DFT results

According to r²SCAN+rVV10, C9H13NO5 (P-1) has an average QTAIM atomic volume of C of 8.0 Å^3, an average QTAIM atomic volume of H of 6.2 Å^3, an average QTAIM atomic volume of O of 14.8 Å^3 and an average QTAIM atomic volume of N of 10.1 Å^3.